First-principles data

Q: What does r2SCAN+rVV10 give for C4H13N3NiO6V2 (P-1)?
A: The nickel electric field gradient (V_zz) is 1.35 ×10²¹ V/m², the (V_xx − V_yy)/V_zz at the Ni site is 0.59, the magnitude of C_Q(Ni) is 5.29 MHz and the frequency of the uppermost Ni NQR line is 2.79 MHz.